Crystal, Symmetry, System, Functional, Result
Sc-La-Ni compound ScLaNi4, F-43m, -, PBEsol, volume per atom 14.5 Å³ per atom
Cu3InRh2O6 (copper indium rhodium oxide), C2/m, -, LDA, volume per atom 11.8 Å³ per atom
SrNiF6 (strontium nickel fluoride), R-3m, -, PBE0, computed E_g 4.50 eV
Mg-Zr-Ag compound MgZrAg, P6_3/mmc, -, TM, density of states within about 0.2 eV of the Fermi energy 0.558 states/eV per atom
Ga2AlAs3 (gallium aluminum arsenide), C222, -, PET-MAD-S 1.6+D3(BJ) (machine-learned potential), volume per atom 22.5 Å³ per atom
Co-Ni compound CoNi2, I4/mmm, (001) in-plane biaxial strain of -0.5%, EAM (force field), minimum optical phonon frequency ω_min at the Γ point (imaginary modes negative) 140.8 1/cm
YSn3As4 (yttrium tin arsenide), Pm-3m, -, HSE06, computed E_g 0.00 eV
CdGa4Sb4Se, R3m, -, LDA, computed E_g 0.00 eV